Simulation summary

Task: estimate the r²SCAN result for B on Si's site next to interstitial Si in diamond cubic Si (Fd-3m) (net spin 0 μB at charge +1 and 1 μB at charge 0) (remark: one charge is never the lowest (negative U); such values missed their lab check).
Answer: structural relaxation energy of the q = +1 state from the atomic positions of the q = 0 state 0.64 eV, HR factor, q = +1, starting at the q = 0 geometry 22, effective phonon energy at charge +1, +1/0 configuration coordinate 29 meV and effective phonon energy at charge 0, +1/0 configuration coordinate 21 meV

Q: What does DD-RSH-CAM give for a F_Se center in 2H-WSe2 (P6_3/mmc) (remark: unreliable, as a larger cell changes the relaxation energy greatly; this method missed its lab check on levels)?
A: The Franck–Condon shift for electron capture at charge +1 is 0.52 eV.

Q: What does r²SCAN give for Mg on Si's site next to interstitial Li in alpha-quartz SiO2 (P3221) (net spin 1 μB at charge +2 and 2 μB at charge +1, in a metastable form at charge +1) (remark: it has rearranged away from the named sites; the same atoms are lower as another defect; a lower electronic state was found; one charge would lose its carrier to a band; from an extrapolated curve; such values missed their lab check)?
A: The structural relaxation energy of the q = +2 state from the atomic positions of the q = +1 state is 3.20 eV.

Q: What does HSE06 give for Ni on Al's site in α-Al2O3 (R-3c) (net spin 2 μB at charge -1 and 1 μB at charge -2) (remark: such values missed their lab check)?
A: The structural relaxation energy of the q = -1 state from the atomic positions of the q = -2 state is 1.54 eV, the HR factor, q = -1, starting at the q = -2 geometry is 30, the effective phonon energy at charge -1, -1/-2 configuration coordinate is 44 meV, the structural relaxation energy of the q = -2 state from the atomic positions of the q = -1 state is 1.43 eV, the HR factor, q = -2, starting at the q = -1 geometry is 32 and the effective phonon energy at charge -2, -1/-2 configuration coordinate is 37 meV.

Task: estimate the r2SCAN+rVV10 with HSE06 band edges result for a P_i center in trigonal Te (P3_121) (remark: an unsure finite-size correction; a lower state may be missing; a charge may not be stable; unreliable, as a larger cell changes the relaxation energy greatly; this method missed its lab check on levels).
Answer: structural relaxation energy after a defect of charge 0 captures a hole 0.21 eV and mean phonon energy E_ph for capture of a hole by the 0 charge state 8 meV

Q: What does DD-r2SCAN give for Tc on Mg's site in MgO (Fm-3m) (net spin 1 μB at charge 0 and 0 μB at charge -1) (remark: such values missed their lab check)?
A: The structural relaxation energy of the q = 0 state from the atomic positions of the q = -1 state is 1.23 eV, the HR factor, q = 0, starting at the q = -1 geometry is 16, the effective phonon energy at charge 0, 0/-1 configuration coordinate is 74 meV, the structural relaxation energy of the q = -1 state from the atomic positions of the q = 0 state is 1.27 eV, the HR factor, q = -1, starting at the q = 0 geometry is 16 and the effective phonon energy at charge -1, 0/-1 configuration coordinate is 73 meV.

Q: What does DD-r2SCAN give for interstitial N in monoclinic ZrO2 (P21/c) (net spin 0 μB at charge +5 and 1 μB at charge +4, in a metastable form at charge +5) (remark: a lower electronic state was found; one charge is never the lowest (negative U); an unsure charge correction; such values missed their lab check)?
A: The structural relaxation energy of the q = +5 state from the atomic positions of the q = +4 state is 1.66 eV, the HR factor, q = +5, starting at the q = +4 geometry is 31, the effective phonon energy at charge +5, +5/+4 configuration coordinate is 49 meV, the structural relaxation energy of the q = +4 state from the atomic positions of the q = +5 state is 1.61 eV, the HR factor, q = +4, starting at the q = +5 geometry is 30 and the effective phonon energy at charge +4, +5/+4 configuration coordinate is 50 meV.

Q: What does HISS give for P_Ge–Sb_Ge in Ge (total magnetic moment 1 μB for q = +1 and 0 μB for q = 0) (remark: one charge is never the lowest (negative U); it has rearranged away from the named sites; the pair isn't bound at some charges; such values missed their lab check)?
A: The structural relaxation energy of the q = +1 state from the atomic positions of the q = 0 state is 0.78 eV.

Task: estimate the DD-r2SCAN result for a C_La center in hexagonal La2O3 (P-3m1) (net spin moment: 1 μB for charge -2, 2 μB for charge -3, metastable defect configuration for charge -2) (remark: one charge is never the lowest (negative U); the same atoms are lower as another defect; such values missed their lab check).
Answer: structural relaxation energy of the q = -2 state from the atomic positions of the q = -3 state 1.36 eV and structural relaxation energy of the q = -3 state from the atomic positions of the q = -2 state 1.25 eV

Q: What does HSE06 give for a N_O center in O4 Si1 Zr1 (I4_1/amd) (net spin moment: 1 μB for charge +2, 0 μB for charge +1, metastable defect configuration for charge +1) (remark: one charge is never the lowest (negative U); the same atoms are lower as another defect; such values missed their lab check)?
A: The structural relaxation energy of the q = +2 state from the atomic positions of the q = +1 state is 1.23 eV, the HR factor, q = +2, starting at the q = +1 geometry is 22, the effective phonon energy at charge +2, +2/+1 configuration coordinate is 49 meV, the structural relaxation energy of the q = +1 state from the atomic positions of the q = +2 state is 1.29 eV, the HR factor, q = +1, starting at the q = +2 geometry is 23 and the effective phonon energy at charge +1, +2/+1 configuration coordinate is 51 meV.

Q: What does HSE06 give for P_N–Sc_Ga in Ga1 N1 (total magnetic moment 1 μB for q = +1 and 0 μB for q = 0) (remark: the pair isn't bound at some charges; from an extrapolated curve; such values missed their lab check)?
A: The structural relaxation energy of the q = +1 state from the atomic positions of the q = 0 state is 0.44 eV and the HR factor, q = +1, starting at the q = 0 geometry is 11.

Q: What does HSE06 give for O_As–V_Ga in As1 Ga1 (total magnetic moment 2 μB for q = 0 and 1 μB for q = -1) (remark: from an extrapolated curve; such values missed their lab check)?
A: The structural relaxation energy of the q = 0 state from the atomic positions of the q = -1 state is 0.17 eV and the HR factor, q = 0, starting at the q = -1 geometry is 15.

Q: What does HSE06 give for Ge on Si's site next to Mg on Si's site in 4H-SiC (P63mc) (on the hexagonal site of Si and the quasi-cubic site of Si, net spin 1 μB at charge -1 and 0 μB at charge -2) (remark: the pair isn't bound at some charges; such values missed their lab check)?
A: The structural relaxation energy of the q = -1 state from the atomic positions of the q = -2 state is 0.33 eV, the HR factor, q = -1, starting at the q = -2 geometry is 5.1, the effective phonon energy at charge -1, -1/-2 configuration coordinate is 56 meV, the structural relaxation energy of the q = -2 state from the atomic positions of the q = -1 state is 0.40 eV, the HR factor, q = -2, starting at the q = -1 geometry is 5.6 and the effective phonon energy at charge -2, -1/-2 configuration coordinate is 63 meV.

Task: estimate the DD-r2SCAN result for Si_Hf–Si_Hf in monoclinic HfO2 (P2_1/c) (total magnetic moment 0 μB for q = 0 and 1 μB for q = -1) (remark: one charge is never the lowest (negative U); such values missed their lab check).
Answer: structural relaxation energy of the q = 0 state from the atomic positions of the q = -1 state 2.56 eV

Task: estimate the r2SCAN with HSE06 band edges result for Y on Si's site in GeSi3 (P-4m2) (an ordered alloy, on the 2g site with 2 Si + 2 Ge neighbours at a mean 2.38 Å) (remark: a charge may not be stable; unreliable, as a larger cell changes the relaxation energy greatly; this method missed its lab check on levels).
Answer: Franck–Condon shift for electron capture at charge 0 0.59 eV

Task: estimate the HSE06 result for Al on Si's site next to Si on N's site in beta-Si3N4 (P63/m) (on the N site with 3 Si neighbours at a mean 1.73 Å, net spin 1 μB at charge +3 and 0 μB at charge +2, in a metastable form at charge +3) (remark: it has rearranged away from the named sites; one charge is never the lowest (negative U); such values missed their lab check).
Answer: structural relaxation energy of the q = +3 state from the atomic positions of the q = +2 state 0.82 eV, HR factor, q = +3, starting at the q = +2 geometry 14, effective phonon energy at charge +3, +3/+2 configuration coordinate 50 meV, structural relaxation energy of the q = +2 state from the atomic positions of the q = +3 state 0.94 eV, HR factor, q = +2, starting at the q = +3 geometry 15 and effective phonon energy at charge +2, +3/+2 configuration coordinate 56 meV

Task: estimate the r²SCAN result for a vacancy of O next to a vacancy of Zr in HfZrO4 (Pc) (on the O site with 2 Hf + 2 Zr neighbours at a mean 2.19 Å, net spin 0 μB at charge +2 and 1 μB at charge +1, in a metastable form at charge +1) (remark: a lower electronic state was found; from an extrapolated curve; such values missed their lab check).
Answer: structural relaxation energy of the q = +1 state from the atomic positions of the q = +2 state 3.91 eV

Task: estimate the HSE06 result for a N_i center in bixbyite In2O3 (Ia-3) (total magnetic moment 2 μB for q = +1 and 1 μB for q = 0) (remark: such values missed their lab check).
Answer: structural relaxation energy of the q = +1 state from the atomic positions of the q = 0 state 1.14 eV, HR factor, q = +1, starting at the q = 0 geometry 31, effective phonon energy at charge +1, +1/0 configuration coordinate 33 meV and effective phonon energy at charge 0, +1/0 configuration coordinate 38 meV

Task: estimate the HISS result for Si on P's site in zinc-blende GaP (F-43m) (net spin 1 μB at charge 0 and 0 μB at charge -1) (remark: from an extrapolated curve; such values missed their lab check).
Answer: structural relaxation energy of the q = 0 state from the atomic positions of the q = -1 state 0.20 eV and HR factor, q = 0, starting at the q = -1 geometry 8.8

Q: What does HISS give for a vacancy of Ge in rutile GeO2 (P42/mnm) (net spin 2 μB at charge 0 and 1 μB at charge -1) (remark: the same atoms are lower as another defect; such values missed their lab check)?
A: The structural relaxation energy of the q = 0 state from the atomic positions of the q = -1 state is 1.33 eV, the HR factor, q = 0, starting at the q = -1 geometry is 29, the effective phonon energy at charge 0, 0/-1 configuration coordinate is 40 meV, the structural relaxation energy of the q = -1 state from the atomic positions of the q = 0 state is 1.63 eV, the HR factor, q = -1, starting at the q = 0 geometry is 34 and the effective phonon energy at charge -1, 0/-1 configuration coordinate is 43 meV.

Task: estimate the HISS result for a F_O center in wurtzite BeO (P6_3mc) (total magnetic moment 0 μB for q = +1 and 1 μB for q = 0) (remark: one charge is never the lowest (negative U); such values missed their lab check).
Answer: structural relaxation energy of the q = +1 state from the atomic positions of the q = 0 state 2.90 eV, HR factor, q = +1, starting at the q = 0 geometry 49, effective phonon energy at charge +1, +1/0 configuration coordinate 55 meV, effective phonon energy at charge 0, +1/0 configuration coordinate 55 meV and free-to-bound emission linewidth at 0 K (hole capture in charge state 0) 0.98 eV

Task: estimate the DD-r2SCAN result for N_O–Sn_In in Ga1 In1 O4 Zn1 (P2/m) (ordered cation sublattice, sites In(6 O, d̄ = 2.19 Å) and O(3 In + 1 Zn, d̄ = 2.12 Å), M = 2 μB at q = +2 and 1 μB at q = +1, metastable state for q = +1) (remark: one charge is never the lowest (negative U); the pair isn't bound at some charges; such values missed their lab check).
Answer: structural relaxation energy of the q = +2 state from the atomic positions of the q = +1 state 0.94 eV, HR factor, q = +2, starting at the q = +1 geometry 33, effective phonon energy at charge +2, +2/+1 configuration coordinate 23 meV, structural relaxation energy of the q = +1 state from the atomic positions of the q = +2 state 1.19 eV, HR factor, q = +1, starting at the q = +2 geometry 35 and effective phonon energy at charge +1, +2/+1 configuration coordinate 30 meV

Q: What does HSE06 give for an Au_Zn center in O1 Zn1 (total magnetic moment 0 μB for q = +1 and 1 μB for q = 0) (remark: a lower electronic state was found; such values missed their lab check)?
A: The structural relaxation energy of the q = +1 state from the atomic positions of the q = 0 state is 1.10 eV and the structural relaxation energy of the q = 0 state from the atomic positions of the q = +1 state is 1.97 eV.

Q: What does HISS give for an O_i center in rutile SnO2 (P4_2/mnm) (total magnetic moment 1 μB for q = +1 and 0 μB for q = 0) (remark: such values missed their lab check)?
A: The structural relaxation energy of the q = +1 state from the atomic positions of the q = 0 state is 1.64 eV, the HR factor, q = +1, starting at the q = 0 geometry is 63, the effective phonon energy at charge +1, +1/0 configuration coordinate is 23 meV, the structural relaxation energy of the q = 0 state from the atomic positions of the q = +1 state is 1.86 eV, the HR factor, q = 0, starting at the q = +1 geometry is 55 and the effective phonon energy at charge 0, +1/0 configuration coordinate is 31 meV.